Calculated properties

Crystal & Case & Functional & Remark & Core-level Al 2p3/2 binding-energy shift (relative to Al bonded to 3 C in gaseous AlMe3, after adding the adsorbate-free surface's work function) [eV] \\
\hline
bare Cu(111) & Al atom (bonded to 3 C, and to 3 Cu of the surface) of intact adsorbed AlMe3, coverage 1.14 per nm² & PBEsol ΔSCF on r2SCAN+rVV10 geometries & not checked against measurements & -2.12 \\